Calculated properties

| crystal | symmetry | system | theory | result |
|---|---|---|---|---|
| Ga3Al2AsSb4 | Imm2 | -0.75% uniaxial strain along [010] | HSE06 | maximum distance from As to its first-shell neighbors 2.531 Å; average transverse strain 0.172 % |
| InGa3NAs3 | #6 | +1% biaxial strain in the (010) plane | r²SCAN | maximum distance from As to its first-shell neighbors 2.681 Å; perpendicular strain ε_⊥ along the (010) normal -0.576 % |
| GaAl3As2PSb | Pm | +1% biaxial strain in the (001) plane | HSE06 | maximum distance from As to its first-shell neighbors 2.520 Å; perpendicular strain ε_⊥ along the (001) normal -0.480 % |
| Sn3As2SeS5 | #1 | +1% biaxial strain in the (010) plane | GGA-PBEsol | maximum distance from As to its first-shell neighbors 2.459 Å; perpendicular strain ε_⊥ along the (010) normal -1.389 % |
| SrCaZnAs2 | #36 | -0.8% biaxial strain in the (100) plane | HSE06 | maximum distance from As to its first-shell neighbors 3.191 Å; perpendicular strain ε_⊥ along the (100) normal 0.433 % |
| Al4P2AsSb | #25 | at 1 GPa | r²SCAN | maximum distance from As to its first-shell neighbors 2.451 Å; ΔV/V -1.267 % |
| Al5P3As2 | #44 | at 2 GPa | r²SCAN | maximum distance from As to its first-shell neighbors 2.433 Å; ΔV/V -2.220 % |
| RbK3Zn2As2H2 | #6 | -1.2% uniaxial strain along [001] | r²SCAN | maximum distance from As to its first-shell neighbors 2.413 Å; average transverse strain 0.247 % |
| Ga2Al3As5 | Cm | at 4 GPa | GGA-PBEsol | maximum distance from As to its first-shell neighbors 2.418 Å; ΔV/V -4.910 % |
| InAlAsSb | #25 | -1.2% biaxial strain in the (100) plane | r²SCAN | maximum distance from As to its first-shell neighbors 2.644 Å; perpendicular strain ε_⊥ along the (100) normal 0.794 % |
| Rb3BAs2 | C2/c | at 4.5 GPa | HSE06 | maximum distance from As to its first-shell neighbors 1.845 Å; ΔV/V -17.09 % |
| Ga2Al3As3Sb2 | #44 | - | HSE06 | maximum distance from As to its first-shell neighbors 2.498 Å |
| Mg2AsP7 | #1 | -2% biaxial strain in the (001) plane | HSE06 | maximum distance from As to its first-shell neighbors 2.287 Å; perpendicular strain ε_⊥ along the (001) normal 1.172 % |
| SiAsS | #2 | -1.2% uniaxial strain along [100] | HSE06+D3 | maximum distance from As to its first-shell neighbors 2.467 Å; average transverse strain 0.258 % |
| Al3NPAs | #44 | - | r²SCAN | maximum distance from As to its first-shell neighbors 2.385 Å |
| Sr3Al2As4 | C2/c | +1.5% biaxial strain in the (100) plane | r²SCAN | maximum distance from As to its first-shell neighbors 2.544 Å; perpendicular strain ε_⊥ along the (100) normal -0.983 % |
| WAs2 | C2/m | +1.2% biaxial strain in the (010) plane | r²SCAN | maximum distance from As to its first-shell neighbors 2.978 Å; perpendicular strain ε_⊥ along the (010) normal -0.836 % |
| InGa4As2Sb3 | Imm2 | +2% biaxial strain in the (001) plane | r²SCAN | maximum distance from As to its first-shell neighbors 2.678 Å; perpendicular strain ε_⊥ along the (001) normal -1.816 % |
| B4N2AsP | #6 | at 3 GPa | r²SCAN | maximum distance from As to its first-shell neighbors 2.022 Å; ΔV/V -1.370 % |
| GaAl3PAs3 | #38 | +3% biaxial strain in the (001) plane | r²SCAN | maximum distance from As to its first-shell neighbors 2.491 Å; perpendicular strain ε_⊥ along the (001) normal -2.878 % |
| InAl3PAs3 | #25 | at 8 GPa | r²SCAN | maximum distance from As to its first-shell neighbors 2.532 Å; ΔV/V -8.511 % |
| Ga3AlPAs3 | #25 | - | r²SCAN | maximum distance from As to its first-shell neighbors 2.447 Å |
| marcasite-type RuAs2 | - | +1% uniaxial strain along [001] | r²SCAN | maximum distance from As to its first-shell neighbors 2.486 Å; average transverse strain -0.173 % |
| In4NAs3 | #38 | -2.25% biaxial strain in the (001) plane | r²SCAN | maximum distance from As to its first-shell neighbors 2.686 Å; perpendicular strain ε_⊥ along the (001) normal 2.689 % |
| CuPbAsO4 | #2 | +1.5% biaxial strain in the (001) plane | r²SCAN | maximum distance from As to its first-shell neighbors 1.711 Å; perpendicular strain ε_⊥ along the (001) normal -1.316 % |